amorphous Si3N4 with F and NH surface densities of 4.3 and 4.3 nm⁻², respectively, etch step (*N)SiF3 + H(g) → *NH + SiF3(g) (H• breaking the last Si-N back bond, from the N side; once the site has reacted with 2 HF), at a site with one Si that starts bonded to F at 1.57, F at 1.58, F at 1.58 and N at 1.67 Å, whose 1.67 Å bond breaks, 1.16 nm² cell by HSE06-D3(BJ)//r²SCAN+rVV10 (remark: its edge-sharing tetrahedra may be unusually reactive; one patch of a glass that a learned potential made; one site of one small amorphous model; the surface is metastable, as it has a lower form) -> computed band gap E_g of the thin slab after reaction (surface states included, any gas-phase product removed) 5.07 eV, slab HOMO energy vs. vacuum after reaction, with any gas-phase product removed -6.40 eV, lowest unoccupied eigenvalue of the reacted slab, referenced to the vacuum level, with no gas-phase products present -1.33 eV
α-cristobalite SiO2(101) with 4.9 F per nm², etch step (*O)SiF3 + CF4(g) → *OCF3 + SiF4(g) (CF4 breaking the last Si-O back bond; once the site has reacted with 2 HF), 1.63 nm² cell by r²SCAN+rVV10 -> computed band gap of the thin slab before the reaction step, including surface states 6.90 eV, computed transition-state bandgap of the thin slab with surface states 2.43 eV, computed band gap E_g of the thin slab after reaction (surface states included, any gas-phase product removed) 6.92 eV